Relaxed structures from a DFT study of Si on P's site at the Al core of the 30° Shockley partial in AlP (F-43m)

They can include metastable forms and reference structures, such as a clean host or a free molecule. Learned potentials proposed many of the starting structures, and made any amorphous part.

The defect in the dipole's cell (Al288P287Si, charge +1), relaxed in r2SCAN:
576
Lattice="20.7067 -18.9869 0.9243 19.6401 18.9869 -0.847 0 0 15.4947" pbc="T T T"
P 12.065 9.075 -0.353
Al 27.738 9.879 -0.317
P 16.598 5.924 -0.19
P 23.318 5.921 -0.161
Al 18.839 6.707 -0.159
Al 25.541 6.718 -0.223
P 18.812 9.077 -0.18
P 25.515 9.083 -0.232
Al 14.317 9.86 -0.243
Al 21.049 9.863 -0.177
P 14.343 12.238 -0.227
P 21.052 12.234 -0.15
Al 16.593 13.025 -0.157
Al 23.283 13.022 -0.181
P 21.159 2.757 -0.072
Al 16.667 3.557 -0.121
Al 23.383 3.553 -0.097
P 16.658 15.4 -0.081
P 23.305 15.393 -0.11
Al 18.91 16.206 -0.057
Al 14.696 0.403 0.047
P 12.532 -0.444 0.129
P 19.062 -0.396 0.062
P 25.898 -0.374 0.109
Al 21.29 0.39 0.056
Al 28.143 0.491 0.088
P 16.968 -3.55 0.198
P 23.74 -3.542 0.217
Al 19.198 -2.763 0.173
Al 12.557 -2.817 0.271
Al 25.99 -2.75 0.268
P 28.297 -6.709 0.389
Al 10.36 -6.074 0.44
P 10.396 -3.75 0.448
P 30.563 -3.491 0.4
Al 30.544 -5.888 0.476
P 8.1 -6.755 0.561
Al 5.881 -2.793 0.674
Al 32.835 -2.776 0.746
P 5.929 -0.41 0.809
Al 3.772 0.429 0.911
P 33.15 -0.396 1.02
P 39.812 -0.405 1.009
Al 37.6 0.402 1.058
P 4.084 2.784 1.149
Al 6.361 3.55 1.22
P 6.417 5.922 1.326
Al 33.388 3.672 1.353
P 33.372 6.018 1.425
Al 31.19 0.715 1.465
P 31.147 3.008 1.538
Al 8.679 6.679 1.506
P 9.252 -0.592 1.609
P 11.029 2.713 1.611
Al 28.872 6.781 1.584
P 28.868 9.133 1.607
Al 10.941 9.883 1.564
Al 13.27 3.544 1.73
P 13.214 5.914 1.657
P 26.662 5.955 1.713
Al 15.462 6.705 1.735
P 15.446 9.078 1.707
Al 24.397 9.865 1.715
P 24.394 12.233 1.741
P 17.796 2.761 1.838
P 24.5 2.763 1.847
Al 26.701 3.59 1.774
P 19.963 5.918 1.786
Al 22.195 6.707 1.775
P 22.168 9.076 1.757
Al 17.691 9.863 1.755
P 17.706 12.237 1.782
Al 19.947 13.028 1.797
Al 20.03 3.549 1.852
P 20 15.402 1.873
Al 22.237 16.207 1.854
P 15.724 -0.397 2.037
P 22.436 -0.402 1.994
Al 11.358 0.384 1.983
Al 17.946 0.397 1.996
Al 24.658 0.396 1.977
P 18.099 -16.211 2.096
Al 20.334 -15.411 2.069
P 20.337 -3.553 2.116
Al 15.855 -2.766 2.138
Al 22.573 -2.769 2.127
P 20.393 -13.039 2.153
Al 22.635 -12.251 2.168
Al 15.963 -12.211 2.201
P 22.657 -9.877 2.202
P 15.951 -9.85 2.236
Al 18.184 -9.072 2.197
P 18.158 -6.705 2.187
P 24.9 -6.719 2.231
Al 20.394 -5.922 2.177
P 13.636 -3.568 2.23
P 27.139 -3.553 2.235
Al 24.903 -9.094 2.251
Al 13.678 -5.938 2.264
Al 27.146 -5.928 2.306
Al 9.224 -2.896 2.299
Al 29.418 -2.789 2.346
Si 29.286 -0.364 2.272
P 29.406 -9.919 2.393
Al 11.469 -9.098 2.364
P 11.455 -6.739 2.401
P 31.665 -6.714 2.446
Al 6.98 -5.976 2.51
Al 33.922 -5.949 2.623
P 6.997 -3.612 2.561
Al 7.241 0.396 2.619
P 33.973 -3.567 2.69
Al 36.245 -2.791 2.782
P 2.745 -0.405 2.859
Al 0.534 0.405 2.909
P 36.444 -0.415 2.964
Al 34.25 0.409 3.016
P 7.542 2.716 3.142
P 34.407 2.78 3.267
Al 32.24 6.755 3.386
Al 9.825 3.458 3.484
Al 29.964 3.69 3.507
P 9.818 5.851 3.47
P 29.992 6.029 3.504
P 12.065 9.071 3.524
Al 12.063 6.684 3.573
P 25.52 9.096 3.644
Al 14.313 9.866 3.632
Al 27.747 9.892 3.559
P 14.333 12.248 3.649
P 14.407 2.752 3.706
P 27.784 2.83 3.735
P 16.593 5.914 3.686
P 23.319 5.924 3.712
Al 18.836 6.702 3.717
Al 25.54 6.731 3.656
P 18.814 9.074 3.694
Al 21.052 9.865 3.698
P 21.064 12.239 3.723
Al 16.585 13.027 3.718
Al 23.299 13.033 3.694
P 21.158 2.758 3.799
Al 16.656 3.543 3.757
Al 23.378 3.555 3.778
P 16.637 15.403 3.798
P 23.356 15.41 3.762
Al 18.888 16.202 3.818
P 19.09 -0.403 3.927
Al 14.541 0.393 3.941
Al 21.306 0.391 3.918
P 21.43 -16.21 4.004
Al 16.997 -15.409 4.047
Al 23.679 -15.414 4.019
Al 19.207 -2.771 4.044
P 12.28 -0.409 4.049
P 25.692 -0.417 3.966
Al 27.844 0.468 4.008
P 17.042 -13.037 4.127
P 23.747 -13.044 4.109
Al 19.278 -12.246 4.098
P 19.29 -9.874 4.133
Al 21.529 -9.089 4.135
P 21.512 -6.718 4.123
Al 17.035 -5.93 4.127
P 16.982 -3.562 4.069
P 23.704 -3.566 4.087
Al 25.948 -2.781 4.128
Al 25.998 -12.263 4.178
P 26.028 -9.887 4.201
Al 14.828 -9.087 4.186
P 14.807 -6.722 4.184
Al 23.755 -5.937 4.153
Al 12.493 -2.774 4.151
P 12.6 -9.88 4.268
Al 28.28 -9.107 4.308
P 28.29 -6.722 4.267
Al 10.306 -5.914 4.323
P 30.579 -3.554 4.324
P 10.258 -3.508 4.337
P 8.094 -6.731 4.437
Al 30.545 -5.934 4.378
Al 5.957 -2.79 4.543
Al 32.839 -2.782 4.626
P 6.224 -0.414 4.636
Al 3.958 0.395 4.757
Al 30.865 0.543 4.786
P 33.014 -0.397 4.884
P 39.728 -0.407 4.887
Al 37.513 0.4 4.943
P 4.117 2.764 5.015
Al 6.381 3.538 5.078
Al 33.307 3.599 5.221
P 6.425 5.913 5.189
P 33.337 5.96 5.303
P 31.08 2.82 5.36
Al 8.683 6.677 5.374
Al 10.944 9.873 5.447
P 10.986 2.683 5.512
P 13.203 5.896 5.536
Al 28.873 6.766 5.468
P 28.867 9.122 5.478
Al 13.247 3.519 5.615
P 26.652 5.967 5.596
Al 15.454 6.695 5.608
P 15.443 9.071 5.577
P 22.167 9.072 5.632
Al 17.689 9.86 5.627
Al 24.396 9.861 5.593
P 17.707 12.235 5.65
P 24.389 12.227 5.621
P 17.802 2.759 5.71
P 24.48 2.762 5.728
Al 20.034 3.546 5.728
Al 26.675 3.607 5.665
P 19.965 5.915 5.66
Al 22.197 6.703 5.651
Al 19.948 13.028 5.665
P 20.003 15.402 5.734
Al 22.24 16.211 5.71
P 15.742 -0.406 5.848
Al 17.958 0.393 5.84
Al 20.313 -15.414 5.947
P 22.385 -0.413 5.888
P 29.06 -0.407 5.903
Al 24.589 0.392 5.885
P 18.073 -16.216 5.975
P 20.382 -13.043 6.028
Al 22.624 -12.25 6.044
P 20.323 -3.565 5.996
Al 15.854 -2.773 5.994
Al 22.556 -2.78 6.006
Al 15.93 -12.243 6.078
P 15.934 -9.875 6.116
P 22.65 -9.879 6.076
Al 18.169 -9.088 6.075
Al 24.896 -9.099 6.127
P 18.146 -6.718 6.068
P 24.889 -6.725 6.105
Al 13.68 -5.948 6.12
Al 20.382 -5.934 6.054
P 13.637 -3.579 6.061
P 27.096 -3.566 6.103
Al 11.24 0.374 6.069
Al 11.467 -9.11 6.206
P 11.457 -6.751 6.205
Al 27.136 -5.942 6.181
Al 29.338 -2.764 6.162
P 29.408 -9.922 6.266
P 31.672 -6.73 6.339
Al 6.976 -5.987 6.398
Al 9.197 -2.891 6.401
Al 33.919 -5.934 6.505
P 6.976 -3.627 6.475
P 33.959 -3.547 6.587
Al 36.227 -2.773 6.663
P 2.762 -0.397 6.657
Al 0.542 0.404 6.728
Al 7.12 0.418 6.707
P 36.335 -0.393 6.845
Al 34.097 0.43 6.929
P 7.505 2.752 7.038
P 9.208 -0.583 7.081
P 34.357 2.787 7.151
P 9.811 5.865 7.347
Al 32.225 6.751 7.261
Al 9.802 3.477 7.372
Al 29.981 3.594 7.354
P 29.998 5.963 7.365
P 12.068 9.07 7.404
Al 27.74 9.87 7.433
Al 12.062 6.685 7.45
Al 25.536 6.722 7.544
P 25.513 9.085 7.524
Al 14.317 9.865 7.503
P 14.341 12.246 7.517
P 14.433 2.755 7.577
P 27.795 2.782 7.579
Al 16.669 3.554 7.629
P 16.6 5.921 7.558
P 23.315 5.918 7.593
Al 18.84 6.704 7.591
P 18.813 9.075 7.567
Al 21.05 9.861 7.572
P 21.052 12.232 7.597
Al 16.591 13.032 7.586
Al 23.283 13.022 7.568
P 23.306 15.392 7.636
P 21.154 2.753 7.683
Al 23.377 3.549 7.667
P 16.652 15.408 7.657
Al 18.903 16.21 7.683
P 19.05 -0.403 7.814
P 25.735 -0.409 7.815
Al 14.699 0.401 7.797
Al 21.274 0.385 7.814
Al 27.932 0.425 7.787
P 21.434 -16.212 7.865
Al 16.959 -15.417 7.921
Al 23.685 -15.416 7.878
P 16.961 -3.559 7.946
Al 19.191 -2.771 7.921
P 12.535 -0.445 7.878
P 17.029 -13.045 8.001
P 23.75 -13.045 7.973
Al 19.266 -12.252 7.972
Al 26.003 -12.271 8.045
P 19.286 -9.88 8.006
Al 21.525 -9.093 8.011
P 21.51 -6.722 7.997
Al 17.021 -5.93 8.002
Al 23.751 -5.939 8.028
P 23.697 -3.568 7.961
Al 12.558 -2.819 8.02
Al 25.934 -2.774 8.006
P 12.578 -9.868 8.141
P 26.031 -9.892 8.072
Al 14.812 -9.088 8.061
P 14.788 -6.718 8.06
P 28.289 -6.718 8.139
Al 28.282 -9.106 8.181
Al 10.359 -6.077 8.188
Al 30.534 -5.89 8.233
P 10.397 -3.753 8.196
P 30.549 -3.491 8.154
P 8.101 -6.761 8.309
Al 5.881 -2.793 8.421
Al 32.82 -2.728 8.526
P 5.931 -0.41 8.553
P 39.771 -0.399 8.734
Al 3.774 0.43 8.652
Al 37.542 0.399 8.773
P 32.968 -0.363 8.862
P 4.087 2.784 8.895
Al 6.363 3.551 8.967
Al 33.296 3.619 9.127
P 6.418 5.923 9.074
P 33.345 5.979 9.178
P 31.072 2.907 9.289
Al 8.68 6.681 9.254
Al 28.885 6.747 9.325
P 28.872 9.108 9.347
Al 10.94 9.89 9.315
P 9.252 -0.592 9.357
P 11.03 2.712 9.359
P 13.216 5.912 9.407
P 15.447 9.078 9.45
Al 13.271 3.542 9.478
Al 26.723 3.562 9.544
P 19.964 5.916 9.537
P 26.67 5.932 9.464
Al 15.463 6.705 9.48
Al 22.197 6.705 9.529
P 22.167 9.075 9.507
Al 17.691 9.865 9.5
Al 24.396 9.867 9.468
P 17.707 12.24 9.523
P 24.393 12.234 9.49
Al 19.947 13.031 9.541
P 17.799 2.759 9.59
P 24.509 2.756 9.605
Al 20.033 3.547 9.609
P 19.999 15.405 9.612
Al 22.236 16.209 9.596
P 28.991 -0.428 9.703
Al 11.359 0.383 9.731
P 18.073 -16.216 9.833
Al 20.313 -15.416 9.81
P 15.728 -0.399 9.789
P 22.422 -0.409 9.757
Al 17.951 0.395 9.755
Al 24.641 0.387 9.753
P 20.383 -13.045 9.897
Al 22.627 -12.256 9.914
P 22.651 -9.884 9.949
Al 18.172 -9.083 9.946
P 18.15 -6.715 9.936
Al 20.385 -5.93 9.926
P 20.327 -3.56 9.866
Al 15.855 -2.768 9.887
Al 22.561 -2.776 9.881
Al 31.055 0.64 9.921
Al 15.933 -12.233 9.952
P 15.939 -9.867 9.984
Al 24.896 -9.101 9.998
P 24.888 -6.727 9.977
Al 13.676 -5.943 10.011
P 13.637 -3.572 9.978
P 27.089 -3.568 9.974
Al 9.224 -2.897 10.046
Al 29.327 -2.75 10.024
P 29.407 -9.916 10.141
Al 11.467 -9.109 10.109
P 11.455 -6.747 10.147
Al 27.132 -5.939 10.053
P 31.666 -6.704 10.196
Al 6.98 -5.977 10.256
P 6.997 -3.612 10.308
Al 33.925 -5.941 10.37
P 33.98 -3.564 10.439
Al 7.24 0.396 10.365
Al 36.249 -2.781 10.527
P 2.74 -0.402 10.593
Al 0.529 0.408 10.631
P 36.46 -0.411 10.705
Al 34.245 0.375 10.773
P 7.542 2.716 10.889
P 34.389 2.764 11.019
Al 32.239 6.757 11.136
Al 9.825 3.459 11.231
P 9.818 5.853 11.218
Al 30.03 3.684 11.272
P 29.995 6.031 11.261
Al 12.063 6.685 11.32
P 12.066 9.072 11.27
Al 27.751 9.886 11.297
P 16.593 5.915 11.432
Al 25.551 6.721 11.403
P 18.813 9.077 11.44
P 25.524 9.089 11.39
Al 14.316 9.863 11.376
Al 21.051 9.868 11.445
P 14.339 12.241 11.39
Al 23.296 13.037 11.44
P 14.407 2.751 11.454
P 27.859 2.764 11.467
Al 16.655 3.544 11.505
Al 23.395 3.548 11.536
P 23.327 5.919 11.463
Al 18.834 6.704 11.464
P 21.062 12.242 11.469
Al 16.588 13.026 11.462
P 16.646 15.4 11.537
P 23.353 15.414 11.507
P 21.171 2.757 11.555
Al 18.894 16.204 11.561
P 21.427 -16.207 11.738
P 19.104 -0.4 11.687
P 25.76 -0.406 11.718
Al 14.54 0.392 11.689
Al 21.326 0.391 11.691
Al 27.977 0.381 11.678
Al 16.972 -15.414 11.788
Al 23.677 -15.412 11.76
Al 19.273 -12.247 11.843
P 16.986 -3.56 11.82
P 23.704 -3.563 11.837
Al 19.211 -2.768 11.797
P 12.28 -0.409 11.797
P 17.039 -13.04 11.872
P 23.749 -13.04 11.853
Al 26 -12.257 11.925
P 19.29 -9.874 11.879
P 26.034 -9.879 11.947
Al 14.829 -9.085 11.934
Al 21.529 -9.087 11.883
P 14.809 -6.72 11.932
P 21.514 -6.716 11.871
Al 17.037 -5.928 11.875
Al 23.756 -5.934 11.902
Al 12.493 -2.774 11.898
Al 25.944 -2.77 11.885
P 12.603 -9.877 12.016
P 28.299 -6.702 12.01
P 30.573 -3.459 12.017
Al 28.285 -9.092 12.054
Al 10.306 -5.915 12.067
Al 30.544 -5.867 12.101
P 10.258 -3.509 12.083
P 8.095 -6.736 12.179
Al 5.955 -2.789 12.289
Al 32.872 -2.755 12.381
P 6.219 -0.413 12.38
Al 3.952 0.398 12.499
Al 31.142 0.651 12.53
P 39.766 -0.407 12.623
P 33.219 -0.423 12.75
Al 37.564 0.405 12.663
P 4.115 2.767 12.758
Al 6.38 3.541 12.823
P 6.426 5.916 12.935
Al 33.35 3.644 12.983
P 33.367 6 13.053
Al 8.683 6.682 13.12
P 31.144 2.92 13.188
Al 28.876 6.786 13.206
P 28.868 9.138 13.224
Al 10.941 9.89 13.183
P 10.984 2.683 13.258
P 13.202 5.896 13.282
P 26.672 5.943 13.333
P 15.443 9.07 13.324
Al 24.397 9.861 13.335
Al 13.245 3.519 13.361
Al 26.732 3.572 13.387
P 19.965 5.919 13.406
Al 15.453 6.695 13.354
Al 22.198 6.706 13.394
P 22.167 9.075 13.377
Al 17.688 9.861 13.374
P 17.707 12.235 13.397
P 24.389 12.228 13.365
Al 19.947 13.03 13.413
P 17.802 2.762 13.457
P 24.522 2.759 13.481
Al 20.035 3.55 13.474
P 20.003 15.404 13.482
Al 22.24 16.213 13.458
P 15.743 -0.403 13.596
P 29.233 -0.328 13.619
Al 17.96 0.397 13.59
P 18.086 -16.208 13.706
Al 20.322 -15.407 13.685
P 20.34 -3.551 13.748
Al 15.856 -2.77 13.742
P 22.456 -0.399 13.652
Al 24.688 0.393 13.658
P 20.391 -13.035 13.771
Al 15.954 -12.219 13.824
Al 22.631 -12.242 13.789
P 22.659 -9.869 13.822
Al 18.182 -9.074 13.822
P 18.158 -6.705 13.816
Al 20.394 -5.922 13.803
P 13.639 -3.575 13.809
P 27.134 -3.532 13.844
Al 22.577 -2.767 13.762
Al 11.236 0.374 13.815
P 15.949 -9.854 13.864
Al 11.47 -9.101 13.95
Al 24.905 -9.085 13.874
P 24.906 -6.708 13.851
Al 13.682 -5.943 13.867
Al 27.154 -5.913 13.925
Al 29.377 -2.691 13.898
P 29.409 -9.915 14.011
P 11.458 -6.743 13.952
P 31.668 -6.707 14.061
Al 6.976 -5.988 14.141
Al 9.196 -2.891 14.147
Al 33.928 -5.951 14.248
P 6.975 -3.627 14.22
P 33.986 -3.575 14.323
Al 36.253 -2.783 14.408
P 2.77 -0.395 14.407
Al 0.553 0.408 14.478
Al 7.115 0.418 14.454
P 36.499 -0.414 14.605
Al 34.321 0.438 14.646
P 9.204 -0.583 14.827
P 7.502 2.753 14.785
P 34.429 2.804 14.891
Al 32.247 6.788 15.002
Al 9.8 3.478 15.118
Al 30.016 3.702 15.1
P 9.809 5.866 15.093
P 30.008 6.046 15.126
Al 12.059 6.689 15.193
P 14.43 2.757 15.323
P 27.852 2.829 15.34
P 21.437 -16.207 15.609
Al 23.687 -15.413 15.624
Al 17.012 -15.397 15.666
P 17.056 -13.026 15.747
P 23.753 -13.042 15.719
Al 19.288 -12.237 15.718
P 21.53 -6.705 15.744
Al 17.029 -5.919 15.749
Al 26.006 -12.267 15.792
P 19.302 -9.865 15.753
P 26.035 -9.887 15.819
Al 14.825 -9.07 15.807
Al 21.54 -9.078 15.757
P 14.796 -6.703 15.808
Al 23.773 -5.918 15.775
P 12.589 -9.838 15.889
Al 28.285 -9.099 15.927
